First-principles data

Ga vacancy containing extra H near the interface of amorphous HfO2 on amorphous InGa3Zn2O8, in the amorphous InGa3Zn2O8, 3.0 Å away from interface 1
functional: hybrid DFT (HSE06)
remark: one site in one model; a metastable level; the glass itself may hold the carrier; includes a wider rearrangement of the stack; this method missed its lab check
transition level above valence band of amorphous InGa3Zn2O8 (0/-1): 2.57 eV

O vacancy decorated with 2 H atoms near the amorphous Al2O3/amorphous InGa3Zn2O8 interface, in the amorphous InGa3Zn2O8, 4.9 Å away from interface 1
functional: HISS
remark: one site in one model; the glass itself may hold the carrier; the passivant doesn't stay bonded at the defect; a nearby site is lower; a lower state of another sort isn't counted; includes a wider rearrangement of the stack; an unsure charge correction; the same calculation in HSE06 missed its lab check
transition level above valence band of amorphous InGa3Zn2O8 (+4/+3): 3.36 eV